Simulation summary

Ra2TeSe (R-3m) / PBE0 / bandgap calculated with the PBE0 hybrid functional: 3.30 eV
chalcopyrite magnesium silicon phosphide (I-42d) / PBE0 / bandgap calculated with the PBE0 hybrid functional: 2.67 eV; vs experiment: band gap = 2.03 eV (chalcopyrite, 298 K, pseudodirect, E perpendicular to c, photoconductivity)
Cs2S2O3·H2O (C2/m) / PBE0 / bandgap calculated with the PBE0 hybrid functional: 6.35 eV